{"formula": "Ge", "sg": "P4₂/mnm, no. 136", "case": "(001)-oriented surface, 10.0 Å film with H-terminated surfaces", "xc": "PET-MAD-S 1.6+D3(BJ) (machine-learned potential)", "surface energy relative to the bulk and H2 molecules [J/m²]": 0.270}
{"formula": "In3Au4Sb3Bi2", "sg": "Cm", "xc": "PBEsol", "density of states within about 0.4 eV of the Fermi level [states/eV per atom]": 0.377}